Computed values

Calculations on SnSi2O6 (C2) with r2SCAN+D3(BJ)-ATM yield an ε_∞ (isotropic average) of 2.689 and a static refractive index n(0) averaged over directions of 1.640. Calculations on CsKPbF6 (P3m1) (-2% biaxial strain in the (0001) plane) with r²SCAN yield an ε_∞ (isotropic average) of 2.297, a static refractive index n(0) averaged over directions of 1.516 and an extraordinary minus ordinary refractive index of -0.019. With EV93, we obtain for RbAcTe2 (P6_3/mmc) an ε_∞ (isotropic average) of 5.115, a static refractive index n(0) averaged over directions of 2.262 and an extraordinary minus ordinary refractive index of -0.251. With GGA-PBEsol, we obtain for Cs3RbC4N4 (Fmm2) an ε_∞ (isotropic average) of 2.185 and a static refractive index n(0) averaged over directions of 1.478. With PBEsol+D3(BJ), we obtain for BiAlO3 (P4mm) an ε_∞ (isotropic average) of 5.744, a static refractive index n(0) averaged over directions of 2.397 and an extraordinary minus ordinary refractive index of -0.342. With GGA-PBEsol, we obtain for ZnAlInO4 (Imma) an ε_∞ (isotropic average) of 4.126 and a static refractive index n(0) averaged over directions of 2.031. With GGA-PBEsol, we obtain for AgAuZnCl4 (I-4) an ε_∞ (isotropic average) of 4.080 and a static refractive index n(0) averaged over directions of 2.020. Calculations on orthorhombic BaSi2 (+1.5% [001] uniaxial strain, lateral dimensions fixed) with r²SCAN (remark: doubtful) yield an ε_∞ (isotropic average) of 10.05 and a static refractive index n(0) averaged over directions of 3.171. Calculations on CuAl2Se3I (Cm) (at 4 GPa) with GGA-PBEsol (remark: doubtful) yield an ε_∞ (isotropic average) of 7.178 and a static refractive index n(0) averaged over directions of 2.679. Calculations on CuAg2C3N3S3 (Cm) (+3.6% equibiaxial strain in (001)) with r2SCAN+D3(BJ)-ATM yield an ε_∞ (isotropic average) of 3.585 and a static refractive index n(0) averaged over directions of 1.893. With GGA-PBEsol, we obtain for LaAlS2 (Pmn2_1) an ε_∞ (isotropic average) of 13.51 and a static refractive index n(0) averaged over directions of 3.676. With GGA-PBEsol, we obtain for Cs2Li2TiTe4 (C222) (remark: doubtful) an ε_∞ (isotropic average) of 5.368 and a static refractive index n(0) averaged over directions of 2.317. Calculations on BaSrPb4Te6 (C2/m) ([010] axis strained uniaxially by -3.6%) with GGA-PBEsol (remark: doubtful) yield an ε_∞ (isotropic average) of 16.06 and a static refractive index n(0) averaged over directions of 4.008. With GGA-PBEsol, we obtain for Sr2Sb2O2S3 (C2/m) (+1.2% equibiaxial strain in (001)) (remark: doubtful) an ε_∞ (isotropic average) of 9.136 and a static refractive index n(0) averaged over directions of 3.023. Calculations on Bi3SbO2Se4 (Cm) with r2SCAN+D3(BJ)-ATM yield an ε_∞ (isotropic average) of 11.91 and a static refractive index n(0) averaged over directions of 3.452. With r²SCAN, we obtain for NbNO (C2/m) an ε_∞ (isotropic average) of 7.980 and a static refractive index n(0) averaged over directions of 2.825.